According to r2SCAN, Y2Pd6B (P4/mmm) has a ΔH_f of -0.8 eV per atom.

According to HSE06, MgBeS₂ (I4̄2d) has a calculated bandgap of 4.2 eV.

At the r²SCAN+rVV10 level, CsSnSe₂S (P1̄) shows a mean atomic volume of 32 Å³ per atom.

At the r2SCAN level, MgPdSi (Pnma) shows a mean atomic volume of 16 Å³ per atom.

According to PBEsol, Ba₅Zn₃ (I4/mcm) has an incompressibility of 16 GPa.

According to r²SCAN+rVV10, CsIn₂AsSe₂ (P4̄m2) has an elastic shear modulus of 19 GPa and a Young's modulus of 49 GPa.

According to r2SCAN, TlHfF₇ (P2₁) has a calculated bandgap of 3.9 eV.

According to r2SCAN, CsNi₂₀N₄ (Cmmm) has a mean atomic volume of 12 Å³ per atom.